Simulation summary

According to r2SCAN-D4//ωB97X-D3(BJ), the dissociative attachment process e + C2F3Br → F⁻ + CFBrCF in the gas phase (parent molecule: bromotrifluoroethylene) (remark: not checked against measurements) has a thermodynamic threshold energy at 0 K of 1.98 eV. According to LDA on r2SCAN+rVV10 geometries, a tetragonal P4mm KNbO3(001) ferroelectric capacitor with Ag(001) electrodes under short-circuit boundary conditions (abrupt interfaces, fcc Ag strained to match a single-domain film of 16 cation planes, NbO2-terminated below and KO-terminated above, P_up state formed spontaneously from P_down) (remark: the same calculation in HSE06 missed its lab check; sensitive to the k-mesh; carriers spilled into the film in r2SCAN+rVV10, so barriers and fields reflect a pinned band edge, not the interface) has an n-type SBH (polarization away from the interface) of -0.60 eV, an electron Schottky barrier height with polarization pointing toward the interface of 0.49 eV, a depth of the valence-band maximum below the electrode Fermi level (P away from the interface) of 2.13 eV and a hole Schottky barrier height with polarization pointing toward the interface of 1.05 eV. At the r2SCAN+rVV10 level, a neutral O atom on C's site in hydrogen-terminated 4H-SiC(000-1) surface (slab area 0.98 nm² per cell) (remark: includes a rearrangement of the surface; its k-points omit Γ, so the gap may be too wide) shows a highest occupied level of the slab (with O in the top atomic layer, relative to vacuum) of -4.42 eV, a lowest unoccupied level of the slab (with O in the top atomic layer, relative to vacuum) of -1.29 eV, a highest occupied level of the slab (with O in the third atomic layer, relative to vacuum) of -1.87 eV and a lowest unoccupied level of the slab (with O in the third atomic layer, relative to vacuum) of -0.72 eV. At the ωB97M-V/SMD//B3LYP-D4 with 12 explicit outer waters level, the aqueous [Mn(C3H4N2)(OH)(H2O)4]⁺ ion (octahedral, sextet, ligand bound by 1 ring N, protonated at ring N; ligand, in any protonation state: imidazole) shows a summed IAO partial charge of the outer waters of 0.09 e. At the r2SCAN level, an H atom (neighbours Zn at 1.68 Å (which has 4 O), Zn at 1.70 Å (4 O); nearest O at 2.40 and 2.42 Å) at interstitial H (charge 0; as H on metal; nearest metals Zn at 1.7 Å, Zn at 1.7 Å, Zn at 2.6 Å, Zn at 2.7 Å and Zn at 3.0 Å) in amorphous InGaZnO4 cooled from the melt at 270 K/ps (remark: a learned potential made the glass; this form is never the stable one in HSE06) shows an A_iso(¹H) of 527 MHz, a weakest principal hyperfine coupling to the hydrogen-1 nucleus of 526 MHz, a ¹H hyperfine coupling tensor principal component (intermediate in magnitude) of 527 MHz and a largest-magnitude principal value of the ¹H hyperfine tensor of 528 MHz. According to ωB97M-V//ωB97X-D3(BJ), gaseous SrS (name: strontium monosulfide) has a Sr 5s contribution to the orbital occupied by the extra electron at the optimized anion geometry of 64 %, a S 3p contribution to the orbital occupied by the extra electron at the optimized anion geometry of 10 %, an added-electron orbital character not attributable to occupied free-atom shells (geometry-optimized anion) of 24 % and a root-mean-square (RMS) radius of the orbital occupied by the extra electron in the geometry-optimized anion of 3.2 Å. According to transition-state theory with Eckart tunneling on ωB97M-V//ωB97X-D3(BJ), the WO2Cl + SiH3Cl abstraction channel of the gas-phase WO2Cl2 + SiH3 reaction (remark: not checked against measurements; overstated, as the saddle lies below the reactants; strong spin-orbit coupling is left out) has a log10 of the reaction efficiency k/k_coll at 100 °C in the high-pressure limit of -1.9, a log10 of the reaction efficiency k/k_coll at 200 °C in the high-pressure limit of -2.4, a log10 of the reaction efficiency k/k_coll at 300 °C in the high-pressure limit of -2.7 and a log10 of the reaction efficiency k/k_coll at 400 °C in the high-pressure limit of -2.9. At the r2SCAN+rVV10 level, ferroelectric orthorhombic (Pca2_1) Hf0.25Zr0.75O2 with 4.69% uncompensated oxygen vacancies (per O site) (stress-free, Zr24Hf8O61 SQS supercell, one configuration) shows a ⟨Z*⟩ of Hf of 5.41 e, a ⟨Z*⟩ of Zr of 5.14 e and a ⟨Z*⟩ of O of -2.73 e. According to ωB97M-V//r2SCAN+rVV10, the reaction [C2H5S]* + Hf(NMe2)4 → NMe2* + [C2H5S]Hf(NMe2)3 (Hf(NMe2)4 = tetrakis(dimethylamido)hafnium) at a full inhibitor layer of ethanethiol (bound by EtSH + OH* → C2H5S* + H2O; 3.3 per nm²) on amorphous HfO2 film surface with an areal OH density of 6.7/nm² (simulation cell cross-section 1.19 nm²) (remark: not checked against measurements; one patch of a glass that a learned potential made) has a ΔE_rxn (separated reactants → separated products) of 0.21 eV. At the PBE0-D3(BJ)/SMD//B3LYP-D4 level, water-induced Ge–Si bond scission in aqueous Ge(SiH3)2F-SiH3 (a molecular model of SiGe) (pure water, 3 explicit water molecules added, via the associative pathway) (remark: this method missed its lab check; the change with temperature is unreliable; ωB97M-V's barriers for Ge and SiGe are far above those from measured etch rates) shows a log10 of the per-bond transition state theory rate in s⁻¹ at 80 °C in pure H2O of -12.1 and a log10 of the per-bond transition state theory rate in s⁻¹ at 160 °C in pure H2O of -9.0. At the RPBE//rev-vdW-DF2 level, the reaction Al(CH3)3* + CuCl* → Al(CH3)3Cl* + Cu* on Cu(111) (remark: the path may rise further; a lower minimum lies just before the saddle; only an estimate, as no saddle converged; the top lies below the separated reactants or products) shows an activation barrier from reactants adsorbed at infinite separation of -0.11 eV. At the transition-state theory on HSE06-D3(BJ)//r2SCAN+rVV10 level, the reaction O-H* + PCl3 → O-PCl2* + HCl on amorphous Al2O3 film surface with an areal OH density of 7.2/nm² (1.11 nm² slab cell, gas phase at 10 Pa) (remark: r2SCAN+rVV10 missed its lab check on sticking probabilities; a lower path may exist; includes a surface proton's move; one patch of a glass that a learned potential made; other bonds change too; the slab has a lower form) shows an Arrhenius activation energy of the surface reaction starting from the adsorbed state at 250 °C of 0.86 eV and a log10 of the surface reaction rate constant relative to the adsorbed state, k in s⁻¹, T = 250 °C of 3.7. At the ωB97M-V/SMD//B3LYP-D4 level, the B–O bond-breaking reaction between the borosilicate glass model cluster [B(OH)F2-OSiH3]⁻ and HF2⁻ in aqueous medium (microsolvated by 3 additional H2O, c(etchant) = 1 mol/L, dissociative path) (remark: this method missed its lab check; continuum solvation is poor at so high a charge) shows a ΔG_RC relative to isolated reactants (T = 25 °C) of 21.8 kJ mol⁻¹, a G_rel of the intermediate (bond cleaved without replacement, T = 25 °C, isolated reactants as zero) of 85.2 kJ mol⁻¹ and a Gibbs energy ΔG of the post-reactive complex relative to the reactants at infinite separation (25 °C) of 10.0 kJ mol⁻¹. At the HSE06 on r2SCAN+rVV10 geometries level, Y in place of Hf paired with a vacancy of O at the 180° domain wall on (100) in polar orthorhombic (Pca21) Hf0.5Zr0.5O2 (with the tetragonal pattern reversed and the polar layers in register, cations ordered in planes that alternate along c, charge +1, defect at (0, 0, 0) and (0.25, -0.25, -0.25) of the non-polar parent's cell, 3-fold O site, one defect per 51 Å² of wall) (remark: not checked against measurements; the defect changes its form as the wall passes; uncorrected for its images' field, which can attract the wall) shows an abs(ΔE) between the two domains of 0.131 eV. At the r2SCAN + spin-orbit coupling level, C15 SrPd2 (cell and coordinates from the r²SCAN meta-GGA) shows an average carrier speed at the Fermi level of 5.22 ×10⁵ m/s. According to HSE06 ΔSCF on r2SCAN geometries, an O atom (of a hydroxyl; neighbours Zn at 2.16 Å (which has 4 O), In at 2.25 Å (5 O), Zn at 2.26 Å (5 O); H at 0.974 Å; 0.97 Å from the defect) at interstitial H (charge +1; as a hydroxyl; nearest metals Zn at 2.2 Å, Zn at 2.3 Å, In at 2.7 Å, In at 2.8 Å and Zn at 2.9 Å) in non-crystalline In-Zn oxide of metal composition In:Zn = 1:3 (remark: a learned potential made the glass; without the cell's charged background, about 0.2 eV higher per unit of positive charge) has an O 1s core-level shift (CLS) from the mean O binding energy in the pristine film of 1.54 eV. At the r2SCAN+rVV10 level, the etch step (*CH2)2(*O)SiF + HF(g) → (*CH2)(*O)SiF2 + *CH3 (HF breaking the Si-C back bond; CH2 in place of two of the site's O neighbours) on α-cristobalite SiO2(101) with 4.9 Q3 silanols per nm² (1.63 nm^2 surface supercell) shows a r(Si-F) at the TS, bond formed of 1.92 Å, a r(C-H) at the TS, bond formed of 1.38 Å, a fluorine-hydrogen distance in the transition-state geometry, for the bond that breaks of 1.15 Å, a silicon-carbon distance in the transition-state geometry, for the bond that breaks of 2.09 Å and an ω_imag at the TS, lower bound on its absolute value of 857 cm-1. According to CCSD(T)//ωB97X-D3(BJ), the gas-phase dissociative electron attachment e⁻ + MoCl2(OMe) → MoCl2⁻ + OCH3 (remark: not checked against measurements) has a thermodynamic threshold energy at 0 K of 1.50 eV. According to ωB97X-D3(BJ), the oxidative addition reaction Mo(CO)5 + HI → MoHI(CO)5 in the gas phase has a molar entropy of the transition structure for elementary step 2 of 2 on the singlet PES relative to the separated reactants (298 K, 1 bar) of -146.1 J/(mol K) and a ΔZPE‡ relative to separated reactants (singlet path, step 2 of 2) of 2.2 kJ mol⁻¹. According to HSE06 on r2SCAN geometries, LiTaO3 [R3c, rhombohedral] (structure type LiNbO3, tensile axis ∥ [2-1-13], other σ_ij = 0) (remark: on a coarse k-mesh that may miss the band edges) has an energy gap E_g at the strain of maximum r2SCAN stress of 5.19 eV. According to r2SCAN+rVV10//rev-vdW-DF2, the reaction Ta(N(CH3)2)5(g) + 2 SiH3CH3(g) → TaSi2(s) + 5 HCN(g) + 9/2 H2(g) + 7 CH4(g) (remark: this method missed its lab check, putting depositions too far uphill) has a reaction energy without zero-point or thermal corrections of 5.96 eV, a Gibbs free energy of reaction at 200 °C and 1 bar partial pressure of each gas of -4.23 eV, a Gibbs free energy of reaction at 300 °C and 1 bar partial pressure of each gas of -6.08 eV and a Gibbs free energy of reaction at 400 °C and 1 bar partial pressure of each gas of -7.93 eV. According to harmonic transition-state theory on optB88-vdW//rev-vdW-DF2, CH3OH* → CH2OH* + H* on Rh(111) precovered with 7.0 Cl/nm² (cell cross-section 1.01 nm^2) (remark: the same calculation in rev-vdW-DF2 missed its lab check on clean surfaces' barriers) has a lg(k_fwd/s⁻¹) at 200 °C of 2.8, a lg(k_fwd/s⁻¹) at 300 °C of 4.5, a lg(k_fwd/s⁻¹) at 400 °C of 5.7, a common logarithm of the rate constant of the back reaction in s⁻¹ per site, at 300 °C and unit coverages of 9.0 and a log10(reaction probability per collision from the gas) at 300 °C, site blocking by the layer ignored of -8.5. According to HSE06, monoclinic (P21/c) HfO2 with Gd on 12.5% and Ge on 6.25% of cation sites and compensating vacancies on 3.12% of O sites (stress-free, Hf26Gd4Ge2O62 SQS supercell, one configuration) (remark: a more distorted form of the stress-free monoclinic phase is lower) has a mean static dielectric constant at fixed strain of 17.3, a smallest principal component of the clamped static dielectric tensor of 15.0, an intermediate principal static dielectric constant (strain-clamped) of 17.6 and a highest principal static relative permittivity at constant strain of 19.2. According to ωB97M-V//ωB97X-D3(BJ), the gas-phase dissociation HfEtCl⁻ → HfEt⁻ + Cl (remark: not checked against measurements) has a 0 K dissociation energy of 6.03 eV. According to r2SCAN+rVV10, a Cl atom (bonded to Cl) of intact adsorbed Cl2 on Ir(111), with a quarter layer of O in fcc hollows (2×2) (coverage 0.98 per nm²) (remark: at best metastable, as a reacted form is lower) has a bonded Cl–Cl distance of 2.24 Å and a Δz above the uppermost heavy atom of the adsorbate-free surface of 2.6 Å. At the rev-vdW-DF2//r2SCAN+rVV10 level, the reaction Mo(NtBu)2(NMe2)2 → Mo(NtBu)2(NMe2)* + NMe2* (Mo(NtBu)2(NMe2)2 = bis(tert-butylimido)bis(dimethylamido)molybdenum) at a full inhibitor layer of 3-hexyne (bound by hexyne → C6H9* + ½ H2; 3.4 per nm²), less one molecule per cell, on clean tungsten (110) surface (simulation cell cross-section 1.48 nm²) (remark: not checked against measurements; a product has no bond to the surface, and might desorb; other bonds change too; the inhibitors move aside, over an unknown barrier) shows an energy change of reaction from isolated reactants to adsorbed products of 0.12 eV. At the scalar-relativistic ωB97M-V level, an isolated Ru⁰–Ir⁰ atom pair (lowest-energy spin-unrestricted solution found) (remark: unlike r2SCAN's) shows a number of excess majority-spin electrons at a distance of 0.9 Å of 5. At the harmonic transition-state theory on rev-vdW-DF2 level, the reaction Ru(acac)3* → Ru(CH3C(O)CHC(CH2)O)(acac)2* + H* on Ru(0001) precovered with 1.3 acac per nm² (1.59 nm² cell, acac: acetylacetonate) (remark: this method missed its lab check on clean surfaces' barriers; may be too fast, as any rise to the separated fragments isn't counted) shows a lg(k_fwd/s⁻¹) at 200 °C of 12.5, a lg(k_fwd/s⁻¹) at 300 °C of 12.6 and a lg(k_fwd/s⁻¹) at 400 °C of 12.6. According to LAK on r2SCAN geometries, an O atom (bonded to 4 Zn; 3.98 Å from the defect) at interstitial H (charge +1; as a hydroxyl; nearest metals Zn at 2.6 Å, Zn at 2.7 Å, Zn at 2.8 Å, Zn at 3.0 Å and Zn at 3.0 Å) in non-crystalline Ga-Zn oxide of metal composition Ga:Zn = 1:5 (remark: such values missed their lab check; a learned potential made the glass; includes a lasting rearrangement of the glass) has a ¹⁷O quadrupolar coupling constant C_Q of 1.89 MHz. According to r2SCAN+rVV10 on rescaled rev-vdW-DF2 geometries, I in place of one Pt atom in the top plane of the Pt(111) surface (I relaxes off the site) (remark: the same calculation in rev-vdW-DF2 missed its lab check on pure metals) has an incorporation energy of I in place of Pt (I supplied by gaseous HI minus ½ H2, displaced atom going to crystalline Pt) of -1.04 eV and a segregation energy E_seg with respect to the same type of site at a depth of 4.6 Å (negative if this site is favoured) of -3.42 eV. According to r2SCAN, interstitial C diffusion in rock-salt ZrN [Fm-3m, cubic] (path: the lowest for long-range travel) (remark: not checked against measurements) has a diffusion barrier of 2.17 eV, a pressure derivative of the migration barrier, dE_m/dP of 0.8 Å3, a strain derivative of the migration barrier for biaxial strain in the (001) plane (tensile positive) of -21 meV/% and a dE_m/dε (uniaxial stress ∥ [100], tensile ε > 0) of -9 meV/%. According to PBE0-D3(BJ)/SMD//B3LYP-D4, the aqueous cleavage of the Si-Ge bond of SiH2F-GeH3 (a cluster model of SiGe) by HF (3 further explicit waters, etchant at 1 mol/L, associative path) (remark: this method missed its lab check; the change with temperature is unreliable; ωB97M-V's barriers for Ge and SiGe are far above those from measured etch rates) has a log10 of the Eyring rate constant per bond (s⁻¹) at 80 °C and 1 M etchant of 1.0.